Calculated properties

Zr5BN4 (space group #87) by r2SCAN => Zr 4d contribution to N(EF) in states per eV per Zr atom 0.39, B 2p contribution to N(EF) in states per eV per B atom 0.17, N 2p contribution to N(EF) in states per eV per N atom 0.10
CoIrCuSi (space group F-43m) by r2SCAN => Co 3d contribution to N(EF) in states per eV per Co atom 0.38, Ir 5d contribution to N(EF) in states per eV per Ir atom 0.25, Cu 3d contribution to N(EF) in states per eV per Cu atom 0.14, Si 3p contribution to N(EF) in states per eV per Si atom 0.13
Ca2InGa2 intermetallic (space group #65) by r2SCAN => Ca 3d contribution to N(EF) in states per eV per Ca atom 0.34, In 5s contribution to N(EF) in states per eV per In atom 0.040, In 5p contribution to N(EF) in states per eV per In atom 0.42, Ga 4s contribution to N(EF) in states per eV per Ga atom 0.028, Ga 4p contribution to N(EF) in states per eV per Ga atom 0.38
Cu4Zn3Al2 intermetallic (space group #164) by r2SCAN => Cu 3d contribution to N(EF) in states per eV per Cu atom 0.041, Zn 3d contribution to N(EF) in states per eV per Zn atom 0.006, Al 3p contribution to N(EF) in states per eV per Al atom 0.25
Mg3CuGe2 (magnesium copper germanide) (space group #62) by r2SCAN => Cu 3d contribution to N(EF) in states per eV per Cu atom 0.12, Ge 4s contribution to N(EF) in states per eV per Ge atom 0.026, Ge 4p contribution to N(EF) in states per eV per Ge atom 0.72
AgRhTe4 (silver rhodium telluride) (space group #10) by r²SCAN+rVV10 => Ag 4d contribution to N(EF) in states per eV per Ag atom 0.12, Rh 4d contribution to N(EF) in states per eV per Rh atom 0.28, Te 5s contribution to N(EF) in states per eV per Te atom 0.015, Te 5p contribution to N(EF) in states per eV per Te atom 0.37
VNi4Pt4 (space group I4/mmm) by r2SCAN => V 3d contribution to N(EF) in states per eV per V atom 0.54, Ni 3d contribution to N(EF) in states per eV per Ni atom 0.92, Pt 5d contribution to N(EF) in states per eV per Pt atom 0.42
LiV3Cl8 (lithium vanadium chloride) (space group #166) by r²SCAN+U+rVV10 => V 3d contribution to N(EF) in states per eV per V atom 0.89, Cl 3p contribution to N(EF) in states per eV per Cl atom 0.064
RuPdGaAl intermetallic (space group #47) by r2SCAN => Ru 4d contribution to N(EF) in states per eV per Ru atom 0.46, Pd 4d contribution to N(EF) in states per eV per Pd atom 0.20, Ga 4s contribution to N(EF) in states per eV per Ga atom 0.012, Ga 4p contribution to N(EF) in states per eV per Ga atom 0.16, Al 3p contribution to N(EF) in states per eV per Al atom 0.16
In5GaBi intermetallic (space group #123) by r2SCAN => In 5s contribution to N(EF) in states per eV per In atom 0.14, In 5p contribution to N(EF) in states per eV per In atom 0.31, Ga 4s contribution to N(EF) in states per eV per Ga atom 0.078, Ga 4p contribution to N(EF) in states per eV per Ga atom 0.37, Bi 6s contribution to N(EF) in states per eV per Bi atom 0.044, Bi 6p contribution to N(EF) in states per eV per Bi atom 0.60
La8Co3Pd2 intermetallic (space group #12) by r2SCAN => La 5d contribution to N(EF) in states per eV per La atom 0.86, La 4f contribution to N(EF) in states per eV per La atom 0.080, Co 3d contribution to N(EF) in states per eV per Co atom 0.24, Pd 4d contribution to N(EF) in states per eV per Pd atom 0.086
La8NSe4S3 (space group #166) by r²SCAN+rVV10 => La 5d contribution to N(EF) in states per eV per La atom 0.66, La 4f contribution to N(EF) in states per eV per La atom 0.14, N 2p contribution to N(EF) in states per eV per N atom 0.052, Se 4p contribution to N(EF) in states per eV per Se atom 0.073, S 3p contribution to N(EF) in states per eV per S atom 0.041
Sc4RuPt2 (space group R-3m) by r2SCAN => Sc 3d contribution to N(EF) in states per eV per Sc atom 0.47, Ru 4d contribution to N(EF) in states per eV per Ru atom 0.17, Pt 5d contribution to N(EF) in states per eV per Pt atom 0.062
CaPt12B6 (calcium platinum boride) (space group #166) by r2SCAN => Ca 3d contribution to N(EF) in states per eV per Ca atom 0.096, Pt 5d contribution to N(EF) in states per eV per Pt atom 0.30, B 2p contribution to N(EF) in states per eV per B atom 0.20
Ni2RhSb (nickel rhodium antimonide) (space group #12) by r2SCAN => Ni 3d contribution to N(EF) in states per eV per Ni atom 0.92, Rh 4d contribution to N(EF) in states per eV per Rh atom 0.81, Sb 5s contribution to N(EF) in states per eV per Sb atom 0.036, Sb 5p contribution to N(EF) in states per eV per Sb atom 0.23
Ta4Mo3Rh (space group Pmmm) by r2SCAN => Ta 5d contribution to N(EF) in states per eV per Ta atom 0.35, Mo 4d contribution to N(EF) in states per eV per Mo atom 0.70, Rh 4d contribution to N(EF) in states per eV per Rh atom 0.50
Sc3NiAl2C (space group Fd-3m) by r2SCAN => Sc 3d contribution to N(EF) in states per eV per Sc atom 0.49, Ni 3d contribution to N(EF) in states per eV per Ni atom 0.34, Al 3p contribution to N(EF) in states per eV per Al atom 0.22, C 2p contribution to N(EF) in states per eV per C atom 0.068
BaMg3Si2 (barium magnesium silicide) (space group #12) by r2SCAN => Ba 5d contribution to N(EF) in states per eV per Ba atom 0.32, Si 3p contribution to N(EF) in states per eV per Si atom 0.65
Sr2Pd4InSb3 (strontium palladium indium antimonide) (space group #115) by r2SCAN => Sr 4d contribution to N(EF) in states per eV per Sr atom 0.46, Pd 4d contribution to N(EF) in states per eV per Pd atom 0.34, In 5s contribution to N(EF) in states per eV per In atom 0.13, In 5p contribution to N(EF) in states per eV per In atom 0.50, Sb 5s contribution to N(EF) in states per eV per Sb atom 0.062, Sb 5p contribution to N(EF) in states per eV per Sb atom 0.57
Ag3Zn7 intermetallic (space group #12) by r2SCAN => Ag 4d contribution to N(EF) in states per eV per Ag atom 0.034, Zn 3d contribution to N(EF) in states per eV per Zn atom 0.004
U4PdGa12 intermetallic (space group #229) by r2SCAN => U 6d contribution to N(EF) in states per eV per U atom 0.31, U 5f contribution to N(EF) in states per eV per U atom 0.66, Pd 4d contribution to N(EF) in states per eV per Pd atom 0.12, Ga 4s contribution to N(EF) in states per eV per Ga atom 0.022, Ga 4p contribution to N(EF) in states per eV per Ga atom 0.11
La8AsSe3S4 (space group #166) by r²SCAN+rVV10 => La 5d contribution to N(EF) in states per eV per La atom 0.70, La 4f contribution to N(EF) in states per eV per La atom 0.16, As 4s contribution to N(EF) in states per eV per As atom 0.002, As 4p contribution to N(EF) in states per eV per As atom 0.10, Se 4p contribution to N(EF) in states per eV per Se atom 0.065, S 3p contribution to N(EF) in states per eV per S atom 0.046
SrFeIrP2 (strontium iron iridium phosphide) (space group #119) by r2SCAN => Sr 4d contribution to N(EF) in states per eV per Sr atom 0.49, Fe 3d contribution to N(EF) in states per eV per Fe atom 1.46, Ir 5d contribution to N(EF) in states per eV per Ir atom 0.73, P 3p contribution to N(EF) in states per eV per P atom 0.34
WAl intermetallic (space group #227) by r2SCAN => W 5d contribution to N(EF) in states per eV per W atom 0.23, Al 3p contribution to N(EF) in states per eV per Al atom 0.072
La6Ru3Au (space group P21/m) by r2SCAN => La 5d contribution to N(EF) in states per eV per La atom 0.66, La 4f contribution to N(EF) in states per eV per La atom 0.054, Ru 4d contribution to N(EF) in states per eV per Ru atom 0.22, Au 5d contribution to N(EF) in states per eV per Au atom 0.043
Ca3Fe2Ni4 (space group C2/m) by r2SCAN => Ca 3d contribution to N(EF) in states per eV per Ca atom 0.26, Fe 3d contribution to N(EF) in states per eV per Fe atom 0.82, Ni 3d contribution to N(EF) in states per eV per Ni atom 0.45
Ba2ZnGe (barium zinc germanide) (space group #11) by r2SCAN => Ba 5d contribution to N(EF) in states per eV per Ba atom 0.25, Zn 3d contribution to N(EF) in states per eV per Zn atom 0.002, Ge 4s contribution to N(EF) in states per eV per Ge atom 0.008, Ge 4p contribution to N(EF) in states per eV per Ge atom 0.17
Ta3Fe8In (space group P3m1) by r2SCAN => Ta 5d contribution to N(EF) in states per eV per Ta atom 0.82, Fe 3d contribution to N(EF) in states per eV per Fe atom 0.55, In 5s contribution to N(EF) in states per eV per In atom 0.015, In 5p contribution to N(EF) in states per eV per In atom 0.22
CaEuPb2 intermetallic (space group #123) by r2SCAN => Ca 3d contribution to N(EF) in states per eV per Ca atom 0.19, Eu 5d contribution to N(EF) in states per eV per Eu atom 0.23, Eu 4f contribution to N(EF) in states per eV per Eu atom 0.29, Pb 6s contribution to N(EF) in states per eV per Pb atom 0.040, Pb 6p contribution to N(EF) in states per eV per Pb atom 0.39
Ca2Au15Sb2 (calcium gold antimonide) (space group #166) by r2SCAN => Ca 3d contribution to N(EF) in states per eV per Ca atom 0.22, Au 5d contribution to N(EF) in states per eV per Au atom 0.082, Sb 5s contribution to N(EF) in states per eV per Sb atom 0.059, Sb 5p contribution to N(EF) in states per eV per Sb atom 0.52
Heusler Pd2ZrAl (space group #225) by r2SCAN => Pd 4d contribution to N(EF) in states per eV per Pd atom 0.37, Zr 4d contribution to N(EF) in states per eV per Zr atom 1.10, Al 3p contribution to N(EF) in states per eV per Al atom 0.50
Y2W4Zn3C3 (yttrium tungsten zinc carbide) (space group #15) by r2SCAN => Y 4d contribution to N(EF) in states per eV per Y atom 0.64, W 5d contribution to N(EF) in states per eV per W atom 0.79, Zn 3d contribution to N(EF) in states per eV per Zn atom 0.018, C 2p contribution to N(EF) in states per eV per C atom 0.10